Calculations on Rb2NaCoO4 [I-42m] with DFT-PBE yield an E_form of -1.12 eV per atom.
Calculations on Y2NiPt [Pmc21] with DFT-r2SCAN yield an E_form of -0.87 eV per atom.
With DFT-r2SCAN, we obtain for the potassium manganese iron selenide KMnFeSe3 [C222_1] an E_form of -0.90 eV per atom.
With DFT-r2SCAN, we obtain for CuAl2PN4 [Pnma] an E_form of -0.97 eV per atom.
Calculations on the lithium lanthanum phosphide LiLa2P2 [P4/nmm] with DFT-r2SCAN yield an E_form of -1.46 eV per atom.
Calculations on the lithium magnesium aluminum fluoride LiMgAlF6 [P312] with DFT-HSE06 yield an E_form of -3.58 eV per atom.
With DFT-PBE, we obtain for the U-W compound U2W [P6/mmm] an E_form of 0.09 eV per atom.
With vdW-DF-cx, we obtain for the thallium tantalum sulfide Tl3TaS4 [I-43m] an E_form of -0.67 eV per atom.
With DFT-r2SCAN, we obtain for EuB4O7 [Pmn2_1] an E_form of -2.77 eV per atom.
Calculations on AcAg3P3O12 [Fm-3c] with DFT-r2SCAN yield an E_form of -1.94 eV per atom.
With DFT-r2SCAN, we obtain for RbBaCuO2 [Cmcm] (no spin) an E_form of -1.73 eV per atom.
With r2SCAN+rVV10, we obtain for Ca5Se4I2 [R3m] an E_form of -2.18 eV per atom.
With r2SCAN+rVV10, we obtain for Ba3SbBr3 [Pm-3m] an E_form of -2.07 eV per atom.
With r2SCAN+rVV10, we obtain for the sodium nickel cobalt oxide Na3Ni11Co3O28 [P1] an E_form of -1.17 eV per atom.
Calculations on the Li-Sr-Rh compound Li2SrRh3 [P6/mmm] with DFT-r2SCAN yield an E_form of -0.17 eV per atom.
Calculations on Zr2Te3I4 [Cm] with r2SCAN+D4 yield an E_form of -0.93 eV per atom.
Calculations on MnScO3 [P21/c] with r2SCAN+U+rVV10 yield an E_form of -2.96 eV per atom.
Calculations on the nickel manganese telluride NiMnTe2 [P-3m1] with DFT-r2SCAN yield an E_form of -0.32 eV per atom.
Calculations on trirutile Li2GeF6 with DFT-HSE06 yield an E_form of -2.86 eV per atom.
With r2SCAN+U, we obtain for the nickel oxide Ni9O10 [C2/m] an E_form of -1.12 eV per atom.
With DFT-r2SCAN, we obtain for the sodium ruthenium vanadium oxide Na2RuVO6 [P1] an E_form of -1.88 eV per atom.
Calculations on LiYSe2 [R-3m] with r2SCAN+D4 yield an E_form of -1.97 eV per atom.
Calculations on the Zn-Al compound Zn3Al [R-3m] with DFT-r2SCAN yield an E_form of 0.03 eV per atom.
Calculations on the Mn-Pd-Au compound MnPdAu [I4mm] with DFT-r2SCAN yield an E_form of -0.37 eV per atom.
With DFT-r2SCAN, we obtain for InGaTe2 [R3m] an E_form of -0.43 eV per atom.
With DFT-PBE, we obtain for Ca3Be4(N3)2N4 [P4] an E_form of -0.63 eV per atom.
With DFT-HSE06, we obtain for SrMg(CO3)2 [R32] an E_form of -2.21 eV per atom.
Calculations on gamma-MoBi2O6 with r2SCAN+U yield an E_form of -1.72 eV per atom.
Calculations on LaTaO6Te [P2_1/m] with DFT-PBE yield an E_form of -2.43 eV per atom.
Calculations on GaNaTeO5 [P-1] with DFT-r2SCAN yield an E_form of -1.59 eV per atom.
With r2SCAN+U, we obtain for the chromium fluoride Cr3F7 [Cmmm] an E_form of -2.79 eV per atom.
With DFT-r2SCAN, we obtain for LaCu3Ga4O12 [C2/m] an E_form of -1.72 eV per atom.